Calculated properties

clean In2O3(111) (bixbyite, space group Ia-3), B atom (in BCl2; bonded to 2 Cl, and to O of the surface) of reacted BCl3 (split into BCl2 (on O) and Cl (on In)), at a coverage of 0.56/nm²; PBEsol ΔSCF on r2SCAN+rVV10 geometries (remark: its lab check passed, but had no case like this; other products may be lower); B 1s core ionization energy (relative to the vacuum level of the surface with no adsorbate, calibrated using one experimental peak) 197.84 eV
bare hexagonal La2O3(0001), surface O atom (bonded to 3 La, and to Hf of the adsorbate; 0.4 Å above the adsorbate-free surface's top heavy atom) beside intact adsorbed HfCl4, coverage 0.83 per nm²; r2SCAN ΔSCF on r2SCAN+rVV10 geometries (remark: its lab check passed, but had no case like this; the substrate's O line converged slowly; a little less sure, as it converged slowly); O 1s relative binding energy (substrate line set to zero) 1.97 eV; final-state (screening) contribution to the O 1s binding energy shift from the substrate line 0.40 eV
Si0.5Ge0.5(100)-(2×1), with one H on each dimer atom, etch step (*Si)GeH3 + *Ge-H → *Si + *Ge + GeH4(g) (GeH4 leaving, with a neighbour's H; once the site has reacted with 2 H2), at the Ge that starts bonded to H at 1.53, H at 1.53, H at 1.54 and Si at 2.40 Å, whose 2.40 Å bond breaks, 1.22 nm² cell; transition-state theory on HSE06-D3(BJ)//r2SCAN+rVV10 (remark: r2SCAN+rVV10 missed its lab check on barriers; one random arrangement of the alloy); log10 of the barrier-crossing rate constant in s⁻¹ at 25 °C -15.3; log10 of the barrier-crossing rate constant in s⁻¹ at 250 °C -2.8; log10 of the barrier-crossing rate constant in s⁻¹ at 600 °C 3.9
monoclinic HfO2 (space group P21/c, monoclinic), complex of a Nb dopant on a Hf site and an O vacancy, energetically preferred configuration in each charge state; r2SCAN (remark: not checked against measurements); relaxation volume at charge -1, Fermi level at the top of the valence band 1.0 Å^3; relaxation volume for q = -1, E_F at the CBM 0.1 Å^3